Computed values

4H-SiC (P63mc, #186), fluorine–magnesium complex (F_i–Mg_Si), at a cubic (k) Si lattice site, total spin moment 2 μB in the +1 charge state and 1 μB in the 0 charge state by HISS (remark: the spin is unsure; such values missed their lab check) → vertical optical emission energy, conduction band to defect, charge +1 before capture 2.33 eV, vertical photoionization energy for electron emission from charge state 0 3.45 eV, vertical transition energy for radiative hole capture, initial charge state 0 0.23 eV, E_opt (vertical), hole photoionization to the valence band from charge +1 1.35 eV
hafnon (HfSiO4), lanthanum at the hafnium position (La_Hf), spin magnetic moments of 1 and 0 μB in charge states 0 and -1, respectively by r2SCAN (remark: less sure for a partly filled level; such energies were too low in their lab check) → vertical optical emission energy, conduction band to defect, charge 0 before capture 5.51 eV, E_opt (vertical), hole photoionization to the valence band from charge 0 0.49 eV
sapphire (Al2O3), interstitial tantalum (Ta_i), spin state with total moment 0 μB for defect charge +3 and 1 μB for defect charge +2, metastable form of the defect at charge +2 by HISS (remark: one charge is never the lowest (negative U); it has rearranged away from the named sites; such values missed their lab check) → vertical optical emission energy, conduction band to defect, charge +3 before capture 2.23 eV, vertical photoionization energy for electron emission from charge state +2 4.59 eV, vertical transition energy for radiative hole capture, initial charge state +2 4.85 eV, E_opt (vertical), hole photoionization to the valence band from charge +3 7.22 eV
bixbyite In2O3 (Ia-3), Ga on In's site next to a vacancy of In, on the In site with 6 O neighbours at a mean 2.18 Å and the In site with 6 O neighbours at a mean 2.19 Å, net spin 1 μB at charge -2 and 0 μB at charge -3, in a metastable form at charge -2 by HISS (remark: one charge is never the lowest (negative U); the host also self-traps holes; such values missed their lab check) → vertical transition energy for radiative hole capture, initial charge state -3 0.99 eV